Calculated properties

Within DFT (PBEsol), Ag2Cu4AsPS8 in Pm is found to have a formation energy per atom of -0.2 eV atom⁻¹.